rev-vdW-DF2 run on otherwise H-covered Si(001)-2×1, band of the rock of NH2 bonded to Ge (one mode per cell) at the reacting site after the step NH3(g) → NH2* + H* (at the two atoms of one dimer (bare Ge and bare Ge)), 2.4 nm² cell (remark: the product may have lower forms) finished: harmonic frequency ω = 856 cm⁻¹
RPBE run on Ge, complex formed by a substitutional phosphorus atom and interstitial hydrogen (P_Ge–H_i), at the measured lattice, charge 0, C3v symmetry, local vibrational mode: the 2nd highest of 4, a bend or wag of H across its bond to Ge, 2-fold degenerate (remark: the structure may be metastable in r2SCAN) finished: ω_harm (64-site cell, 1 k-point) = 691 cm⁻¹
RPBE at r²SCAN's lattice run on 4H-SiC (P63mc, no. 186), complex formed by a scandium dopant on a silicon site and a carbon self-interstitial (Sc_Si–C_i), 4H polytype, charge +1, Cs symmetry, local vibrational mode: the only one, mainly a stretch of C-C finished: harmonic frequency ω = 1689 cm⁻¹
r²SCAN+rVV10 run on (NH2 + H)/AlN(10-10) at full coverage (one NH2 atop each surface Al, one H atop each surface N), band of the N-H stretch of hydrogen-bonded NH bonded to Al and Hf (one mode per cell) at the reacting site after the step N-H* + HfCl4 → N-HfCl3* + HCl, computational cell 0.9 nm² in area (remark: noisy force constants; the product may have lower forms) finished: harmonic frequency ω = 3203 cm⁻¹, harmonic band position after H → D exchange = 2341 cm⁻¹